First-principles data

[PBEsol ΔSCF on HSE06 geometries] orthorhombic Hf0.5Zr0.5O2(100) film on an amorphous SiO2 substrate, Zr atom (bonded to 1 H at 2.02 Å and 6 O at 2.15 to 2.33 Å; bonded to the added H; 1.5 Å into the orthorhombic Hf0.5Zr0.5O2 from the interface) at an O vacancy with added H (charge 0; spin moment 1 μB; 0.7 Å into the orthorhombic Hf0.5Zr0.5O2 from the interface) in a stack (remark: atoms' shifts narrowly missed their lab check; one small model of the interface; the alloy is an ordered stand-in; the mean of any spin-split line): Zr 3d core-level shift from the average line within undefected orthorhombic-phase Hf0.5Zr0.5O2 = -1.34 eV
[HSE06 ΔSCF on r2SCAN geometries] monoclinic hafnium oxide, Zr dopant on a Hf site paired with an interstitial Li atom, charge +1, atom: Zr with 7 O at 2.06 to 2.25 Å, part of the defect (remark: such values missed their lab check, which had only other elements): Zr 3d XPS chemical shift vs. Zr on the Hf site (q = 0) = 0.27 eV